DFT results

reactant complex of the gas-phase ligand exchange Pt(MeCp)(CH3)3 + AlCl3 → Pt(CH3)3Cl + Al(MeCp)Cl2, singlet spin state by ωB97M-V//ωB97X-D3(BJ) (remark: not checked against measurements) → relative enthalpy ΔH at 298 K (isolated reactants taken as zero) -72.4 kJ/mol
reactant-side complex in the gas-phase protolytic ligand exchange TiF$_{4}$ + CH$_{3}$CH(CH$_{3}$)OH → Ti(CH$_{3}$CH(CH$_{3}$)O)F$_{3}$ + HF, singlet spin state by PW6B95-D3(BJ)//ωB97X-D3(BJ) (remark: not checked against measurements) → relative enthalpy ΔH at 298 K (isolated reactants taken as zero) -61.9 kJ/mol
reactant complex of the gas-phase reaction Hf(N(CH3)2)4 + cyclo[NHSiH2NHSiH2] → Hf(cyclo[NSiH2NHSiH2])(N(CH3)2)3 + HN(CH3)2, singlet; second reactant: a molecular model of a silazane ring of two Si; surface modeled: silicon nitride by r2SCAN-D4//ωB97X-D3(BJ) (remark: not checked against measurements; a structure keeps a stray imaginary mode) → relative enthalpy ΔH at 298 K (isolated reactants taken as zero) -72.3 kJ/mol
reaction intermediate of AlF$_{3}$ + AlI$_{3}$ → AlF$_{2}$I + AlFI$_{2}$ (ligand exchange, gas phase), on the singlet surface, new bonds made with the old ones still present by PW6B95-D3(BJ)//ωB97X-D3(BJ) (remark: not checked against measurements) → relative enthalpy ΔH at 298 K (isolated reactants taken as zero) -154.7 kJ/mol
prereaction complex for Si(OCH$_{3}$)$_{3}$(CH$_{2}$CH$_{2}$CH$_{3}$)(g) + SiH$_{3}$OH(g) → Si(OCH$_{3}$)$_{2}$(OSiH$_{3}$)(CH$_{2}$CH$_{2}$CH$_{3}$)(g) + CH$_{3}$OH(g), singlet; second reactant: a molecular model of a lone silanol, in its smallest model; surface modeled: silica by r2SCAN-D4//ωB97X-D3(BJ) (remark: not checked against measurements) → relative enthalpy ΔH at 298 K (isolated reactants taken as zero) -33.9 kJ/mol
the reactant complex of the gas-phase ligand exchange PtCl2(CO)2 + BH3 → PtHCl(CO)2 + BH2Cl, singlet by PW6B95-D3(BJ)//ωB97X-D3(BJ) (remark: not checked against measurements) → relative enthalpy ΔH at 298 K (isolated reactants taken as zero) -39.9 kJ/mol
prereaction complex for HN(CH$_{3}$)$_{2}$(g) + Si(O)(OSiH$_{3}$)$_{3}$(g) → CH$_{3}$NHCH$_{2}$(g) + Si(OH)(OSiH$_{3}$)$_{3}$(g), doublet; second reactant: a molecular model of a non-bridging oxygen, which is an Si-O radical; surface modeled: silica by PW6B95-D3(BJ)//ωB97X-D3(BJ) (remark: not checked against measurements) → relative enthalpy ΔH at 298 K (isolated reactants taken as zero) -79.8 kJ/mol
product complex of the gas-phase ligand exchange Cu(dmap)2 + Si2H6 → CuH(dmap) + CH3N(CH3)CH2CH(CH3)OSiH2SiH3, doublet; dmap: 1-dimethylamino-2-propoxide by PW6B95-D3(BJ)//ωB97X-D3(BJ) (remark: not checked against measurements) → relative enthalpy ΔH at 298 K (isolated reactants taken as zero) -38.3 kJ/mol